Compound	Symmetry	Case	Method	Result
Zn₄TeSe₂S	I4̄2m, no. 121	temp. 300 K	DFT (r2SCAN)	lattice heat conductivity 13 W m-1 K-1; lattice thermal conductivity without isotope scattering 13 W m-1 K-1; κL at 100 nm grain size 5.2 W m-1 K-1; lattice thermal diffusivity αL 7.5 mm²/s; constant-volume heat capacity 1.68 MJ/(m³ K); heat-capacity-weighted mean anharmonic linewidth relative to frequency (%) 1.2
Sn₂PdSr₂O₈	C2/m, no. 12	temp. 300 K	DFT (r2SCAN)	lattice contribution to the thermal conductivity parallel to a 8.0 W m-1 K-1; phonon thermal conductivity along b 12 W m-1 K-1; κ_lat (c axis) 12 W m-1 K-1
Be₃ZnO₄	I4̄2m, no. 121	temp. 600 K	DFT (r2SCAN)	lattice contribution to the thermal conductivity parallel to a 16 W m-1 K-1; phonon thermal conductivity along b 16 W m-1 K-1; κ_lat (c axis) 17 W m-1 K-1
CoNiMg₁₄O₁₆	Pmmm, no. 47	temp. 300 K	r²SCAN+U	lattice contribution to the thermal conductivity parallel to a 34 W m-1 K-1; phonon thermal conductivity along b 36 W m-1 K-1; κ_lat (c axis) 30 W m-1 K-1